| Crystal | System | Method | Remark | Result |
|---|---|---|---|---|
| hydrogen interstitial (H_i) in a-In-Ga-Zn-O with In:Ga:Zn = 1:4:1 | 174-atom supercell, sample 5, EF at the CBM, referenced to ½H2 | DD-PBE0 | a learned potential made the glass; not checked against measurements | ΔEf of the most stable configuration among the sites, q = +1 -0.48 eV; minimum formation energy across sites in the -1 charge state, excluding non-hydride configurations at -1 -0.11 eV; defect formation energy at the lowest-energy site (q = -1, OH beside two trapped electrons) -0.27 eV |
| interstitial hydrogen in amorphous InGaZnO4 quenched at 270 K/ps | 168-atom supercell, sample 4, EF at the CBM, referenced to ½H2 | HSE06 (relaxed in HSE06) | a learned potential made the glass; not checked against measurements; includes a lasting rearrangement of the glass | defect formation energy at the lowest-energy site (q = -1, OH beside two trapped electrons) -0.61 eV |
| O vacancy in amorphous In–Ga–Zn–O with a cation ratio In:Ga:Zn of 3:1:1 | 168-atom supercell, sample 4, EF at the CBM, referenced to ½O2 | HSE06 | a learned potential made the glass; not checked against measurements | ΔEf of the most stable configuration among the sites, q = +2 1.79 eV; ΔEf of the most stable configuration among the sites, q = 0 2.38 eV |
| interstitial H in non-crystalline In-Zn oxide of metal ratio In:Zn = 2:1 | 168-atom supercell, sample 6, EF at the CBM, referenced to ½H2 | r²SCAN | a learned potential made the glass; not checked against measurements; the trap may ionise in a larger cell; includes a lasting rearrangement of the glass | defect formation energy at the lowest-energy site (q = -1, OH beside two trapped electrons) 0.67 eV |